Simulation summary

With dielectric-dependent range-separated hybrid r2SCAN, we obtain for an adatom of O on free-standing monolayer SnSe (puckered) (remark: the same atoms are lower as another defect; one charge is never the lowest in HSE06 (negative U); an unsure charge correction; such values missed their lab check) a transition level ε(-/2-) measured from the VBM of 0.94 eV, a transition level ε(-/2-) measured down from the CBM of 1.25 eV and a defect level ε(-1/-2) with respect to the vacuum level of -4.14 eV.
Calculations on interstitial B in C in Fd-3m (neutral, 1 unpaired electron) with r²SCAN yield a B self-force constant along the softest principal axis of 29.3 eV/Å², a middle eigenvalue of the on-site force-constant matrix of B of 35.9 eV/Å² and a maximum principal value of the onsite force-constant tensor Φii of the boron atom of 41.8 eV/Å².
Calculations on the reaction Ru(EtCp)2* + H* → Ru(EtCp)* + EtCpH* on Ru(0001) precovered with 10.1 H per nm² (1.59 nm² cell, EtCpH: 1-ethylcyclopentadiene) with harmonic transition-state theory on optB88-vdW//rev-vdW-DF2 (remark: the same calculation in rev-vdW-DF2 missed its lab check on clean surfaces' barriers; the search may have missed a lower arrangement of the layer; the path may rise further; only an estimate, as no saddle converged; may be too fast, as any rise to the separated fragments isn't counted) yield a log10(kf/s⁻¹) at 200 °C, per site at unit coverages of 2.0, a log10(kf/s⁻¹) at 300 °C, per site at unit coverages of 3.9 and a log10(kf/s⁻¹) at 400 °C, per site at unit coverages of 5.3.
Calculations on a 4-layer stack of H-MoTe2 in AbA BcB AbA BaB stacking (stacking order: bottom → top, anions: uppercase) with DFT-LDA (remark: not checked against measurements) yield an a (fixed at the monolayer value) of 3.465 Å, a dipole potential step (upper vacuum relative to lower vacuum) of -1.1 mV and an out-of-plane polarization P_2D (positive upward) of -0.010 pC/m.
With r2SCAN ΔSCF on r2SCAN+rVV10 geometries, we obtain for a surface Hf atom (bonded to 6 O, and to Cl of the adsorbate; 1.0 Å below the adsorbate-free surface's top heavy atom) beside reacted MoO2Cl2 (split into ClMoO2 (on Hf and O) and Cl (on Hf)) on pristine (001) facet of m-HfO₂ (surface coverage 0.95 nm⁻²) (remark: its lab check passed, but had no case like this; the surface is metastable, as it has a lower form; other products may be lower; less sure for a transition metal in a compound) a ΔBE(Hf 4f7/2) vs. the substrate peak of -0.10 eV, a Hf 4f7/2 BE shift from the substrate line (initial-state part only) of -0.18 eV and a final-state contribution to the Hf 4f7/2 core-level shift relative to the substrate peak of 0.08 eV.
Calculations on Ti₂AlC MAX phase (crystal structure from r2SCAN) with LAK + Boltzmann transport with a constant mean free path (remark: the same calculation in r2SCAN missed its lab check; so anisotropic that a polycrystal's value can lie far from the mean) yield a 1/(e·abs(mean RH)) at 295 K of 4.59 ×10²² cm⁻³ and a ratio of Hall mobility to mean free path (in nm) at 295 K of 0.832 cm²/Vs.
Calculations on the CF₂ClCF₂⁺ + Cl + 2e⁻ channel in electron ionization of gaseous CF₂ClCF₂Cl (parent molecule: 1,2-dichlorotetrafluoroethane) with PBE0-D3(BJ)//ωB97X-D3(BJ) yield a reaction threshold energy from thermochemistry at 0 K of 12.41 eV.
With r2SCAN+rVV10, we obtain for one H2O molecule in amorphous Si₃₆N₂₂C₂₈H₅₄ (SiCN:H, [H] = 39 at.%) (bottleneck of one simulation box, ring composition Si13C10N3, nearest atom of the unperturbed glass 1.92 Å from the center, minimum guest–host separation r(H···H) = 1.95 Å) (remark: not checked against measurements; the glass is a bond-switching model; for the intact gas, which may also react with the glass) a permeation activation energy EP (maximum along the most favorable pathway through the glass, measured from the free gas) of 0.14 eV, a migration barrier from the lowest-energy site to the highest saddle point on the most favorable path through the glass of 0.73 eV and a ZPE correction to the permeation barrier of 0.07 eV.
With HISS, we obtain for a-InGaZnO (In:Ga:Zn = 2:3:1) with one O atom replaced by N (O site, original bond lengths Ga–O 1.86 Å, Zn–O 2.05 Å, In–O 2.10 and 2.30 Å) (remark: a learned potential made the glass; not checked against measurements, and a related check on crystals missed; one site in one model) an energy change on filling the oxygen vacancy from ½N₂ (charge 0 before and -1 after, Fermi level at the conduction band edge, negative if favourable) of -0.21 eV and an energy change on filling the oxygen vacancy from ½N₂ (charge +2 before and -1 after, Fermi level at the conduction band edge, negative if favourable) of -0.13 eV.
With optB88-vdW//rev-vdW-DF2, we obtain for SiN(CH₃)₂ on Si-terminated tetragonal MoSi₂(112) (remark: the same calculation in rev-vdW-DF2 missed its lab check; some starts fell apart, so it may be short-lived) an energy of formation from CH₄(g), NH₃(g), SiH₄(g) and H₂(g) of 0.95 eV.
Calculations on the La_W defect in 2H-WSe₂ with DD-RSH-CAM (remark: this method missed its lab check) yield a most positive stable charge state of 0.00 e.
Calculations on an O atom (bonded to 2 Ga and 1 Zn; 2.73 Å from the defect) at an O vacancy holding one H (charge -1; as H on metal; the missing O was bonded to 1 In, 1 Ga and 1 Zn; nearest metals In at 1.5 Å, Ga at 1.6 Å, Ga at 2.6 Å, Ga at 3.5 Å and Ga at 3.6 Å) in InGaZnO₄ with an amorphous structure with LAK on r2SCAN geometries (remark: such values missed their lab check; a learned potential made the glass; the structure isn't a minimum in HSE06; metals trap two of the electrons, and in HSE06 such forms are almost never as stable as charge +1) yield an oxygen-17 quadrupolar coupling C_Q of 3.80 MHz.
Calculations on Te on C's site in 4H-SiC in P63mc (4H polytype, quasi-cubic (k) C site, neutral, 1e20 defects/cm³, averaged over directions) with HSE06 (partly with r2SCAN force constants) + T-matrix and Boltzmann transport (remark: the same calculation in r2SCAN missed its lab check; from a small supercell, whose images affect the defect strongly) yield a kL (T = 200 K) of 202 W/m-K, a kL (T = 400 K) of 111 W/m-K and a kL (T = 600 K) of 81.4 W/m-K.
Calculations on the Zr adatom on the mixed Al–Zr termination of L1_2-type Zr₃Al(100) (as-cleaved surface cell kept, top atoms shifted to the lowest minimum found) with GGA-PBEsol (remark: not checked against measurements; its lowest form is Zr on Al's site plus Al adatom) yield an effective formation energy (stoichiometric bulk reference, 300 °C) of 1.36 eV.
Calculations on an isolated pair of neutral Mg and Mo atoms (lowest electronic state found, the interaction energy over the bare nuclei's repulsion) with scalar-relativistic r2SCAN (remark: not checked against measurements) yield an interatomic screening function at 0.5 Å separation of 0.0694, an interatomic screening function at 0.6 Å separation of 0.0462, an interatomic screening function at 0.7 Å separation of 0.0323, an interatomic screening function at 0.8 Å separation of 0.0238, an interatomic screening function at 0.9 Å separation of 0.0179 and an interatomic screening function at 1 Å separation of 0.0134.
Calculations on a freestanding [100]-oriented nanowire, 0.65 nm in diameter, of CoSi in P2₁3, no. 198 (wire stoichiometry Co₇Si₇, 14-atom 1D unit cell, axial current, 300 K, resolved by projection on spheres around the atoms) with r²SCAN (remark: partly reconstructed from the ideal cut; magnetic here, unlike the bulk, perhaps spuriously; very sensitive to the Fermi level) yield a ballistic conductance fraction at undercoordinated sites of 91.0 %.